rVV10 run on Pb1 Se5 Sn4 in #139 (remark: doubtful: it includes the strain energy of another functional's geometry) finished: ΔHf = -0.48 eV per atom
MACE-MPA-0 (machine-learned potential) run on Na10In2Se7S in Pm finished: ΔHf = -1.01 eV per atom